We ran r²SCAN-D4/SMD//B3LYP-D4 on the breaking of the Ge–H bond in Ge(OH)3-H by aqueous OH⁻ (3 additional explicit water molecules, 1 M etchant, associative mechanism) (remark: this method missed its lab check) and found that its ΔG(separated reactants → reactant complex) at 25 °C is -3.1 kJ/mol, its activation free energy ΔG‡ from the isolated reactants to TS1 at 25 °C (H transfer with formation of the Ge-O bond) is 20.6 kJ/mol, its Gibbs free energy at 25 °C of adduct intermediate Int1 referenced to the infinitely separated reactants is 2.1 kJ/mol, its Gibbs free energy of TS2 (Ge–H bond cleavage) relative to the separated reactants at 25 °C is 77.5 kJ/mol, its relative Gibbs energy ΔG of INT2 (bond cleaved, incoming group bound to the central atom, 25 °C, separated reactants as zero) is 67.0 kJ/mol and its Gibbs free energy of TS3 (H transfer) relative to the separated reactants at 25 °C is 64.8 kJ/mol.
When an ordered monolayer of the carboxylic acid C11H5F17O2 (R-COOH → RCOO* + H*, R = 1H,1H,2H,2H-perfluorodecyl, H* on a surface anion) on pristine anatase TiO2(101) is calculated with rev-vdW-DF2 (remark: this kind of calculation missed its lab check), the packing density with the lowest energy per molecule among 2.07, 2.58 and 3.45 is 2.58 molecules/nm².
We ran r²SCAN+rVV10 on polar Pca2₁ orthorhombic ZrO2 ((111)-oriented film under 0% epitaxial (biaxial) strain, coherent polarization switching through the tetragonal phase) and found that its mean anion displacement relative to the cations is 0.577 Å and its effective charge per anion over the polarisation reversal path is -1.97 e.
When an O atom (bonded to 2 In and 2 Zn; 3.10 Å from the defect) at interstitial H (charge -1; as H on metal; nearest metals In at 1.7 Å, In at 2.1 Å, Zn at 2.9 Å, Ga at 3.0 Å and In at 3.1 Å) in amorphous oxide with a metal composition of In:Ga:Zn = 4:2:3 is calculated with r2SCAN (remark: not checked against measurements; a learned potential made the glass; usually not the lowest form at this charge; without the cell's charged background, about 0.2 eV higher per unit of positive charge; with the core hole its sign may differ), the initial-state O 1s core-level shift (CLS) from the mean O binding energy in the defect-free film is -0.14 eV and the initial-state chemical shift of the O 1s XPS binding energy from the same atom's defect-free value is 0.13 eV.
When the reaction Ru(EtCp)(dmpd) → Ru(EtCp)* + dmpd* (Ru(EtCp)(dmpd) = (2,4-dimethylpentadienyl)(ethylcyclopentadienyl)ruthenium) at a full inhibitor layer of butylphosphonic acid (bound by BuPO3H2 → PC4H10O3* + ½ H2; 5.6 per nm²), less one molecule per cell, on bare TiN(100) (1.78 nm² cell, gas at 10 Pa) is calculated with transition-state theory on r²SCAN+rVV10 (remark: not checked against measurements; a surface atom is drawn up, over an unknown barrier; from a constrained structure, not a true saddle; its electronic state is in doubt; with estimated vibrations), the log₁₀ of the Arrhenius prefactor for the surface reaction starting from the adsorbed state, in s⁻¹, at 250 °C is 13.6 and the log k (base 10, k in s⁻¹) for the surface reaction from the adsorbed state at 250 °C is -62.3.
When adsorbed CO on the (111) surface of platinum (1.29 nm² of surface per periodic cell) is calculated with optB88-vdW//rev-vdW-DF2, the ΔE_ads per adsorbate (mean, 0.8 nm^-2, negative = exothermic) is -1.82 eV, the ΔE_ads per adsorbate (mean, 2.3 nm^-2, negative = exothermic) is -1.75 eV, the ΔE_ads per adsorbate (mean, 4.7 nm^-2, negative = exothermic) is -1.72 eV, the ΔE_ads per adsorbate (mean, 7.0 nm^-2, negative = exothermic) is -1.68 eV, the ΔE_ads per adsorbate (mean, 9.3 nm^-2, negative = exothermic) is -1.58 eV and the ΔE_ads per adsorbate (mean, 11.7 nm^-2, negative = exothermic) is -1.36 eV.
We ran PBEsol on an arsenic-for-oxygen substitution (As(O)) in beta-gallium(III) oxide in C2/m (three-coordinate oxygen site adjoining two Ga-centered tetrahedra, defect charge -1, arsenic displaced from the site on relaxation) and found that its on-site force constant of As along the softest direction is 11.8 eV/Å², its As self-force constant in the principal direction of intermediate stiffness is 17.6 eV/Å² and its As self-force constant along the stiffest principal axis is 24.3 eV/Å².
We ran HSE06 on r²SCAN+rVV10 geometries on Al,Ga-codoped polar orthorhombic (Pca2_1) Hf0.5Zr0.5O2 with Al on 6.25% and Ga on 6.25% of the cation sites and compensating vacancies on 3.12% of the O sites (fully relaxed, one Hf14Zr14Al2Ga2O62 SQS, lowest unconstrained polarization switching pathway found for 32 f.u.) (remark: not checked against measurements; the polar phase is strongly distorted) and found that its ΔEsw (switching barrier) is 86.9 meV per formula unit.